Calculated properties

| Compound | Space group | System | Theory | Remark | net spin magnetisation per cell [Bohr magnetons] | Maximum spin magnetic moment on a single atom [Bohr magnetons] |
|---|---|---|---|---|---|---|
| ordered Si$_{0.75}$Ge$_{2.25}$N$_{4}$ | P1 | Al replacing Ge (site 2 of 9), on 1 of 9 sublattice sites | DFT (PBE) | doubtful: the moment doesn't fit the electron count, so bands are partly filled on this k-mesh | 0.514 | 0.145 |